ordered Ga0.25Al0.75P [P-43m, no. 215], tungsten incorporated on the gallium sublattice, ordered phase of the alloy; r2SCAN meta-GGA (remark: this charge state isn't settled); Bader charge on W for defect charge state q = 0: 1.02 e
Al7BN8 [Cm, no. 8], tungsten incorporated on the boron sublattice, ordered phase of the alloy; r2SCAN meta-GGA (remark: this charge state isn't settled); Bader charge on W for defect charge state q = 0: 1.59 e
rhombohedral barium titanate [R3m, no. 160], interstitial tungsten; r2SCAN meta-GGA (remark: the guest may have taken a host atom's site; this charge state isn't settled); Bader charge on W for defect charge state q = +6: 3.11 e; Bader charge on W for defect charge state q = +5: 3.11 e; Bader charge on W for defect charge state q = +3: 2.65 e; Bader charge on W for defect charge state q = +2: 2.49 e